{"compound": "Zn₂TlI₅", "space_group": "C2", "method": "AM05", "remark": "doubtful", "directional harmonic mean hole mass ⟨1/mh*⟩⁻¹ [m0]": 1.240}